With RPBE, we obtain for a pristine In–O bond near the a-SiO2/a-InGaZnO4 interface (structural model 2) (0.2 Å into the amorphous SiO2 from interface 2, total charge 0, reaction: In-O + H2O → In-OH + H-O) (remark: one path at one site in one model; the bonds that change differ from those named; the reactants have a lower arrangement; not checked against measurements) an EIS − E(site⁰) − E(H2O, gas) of 0.65 eV.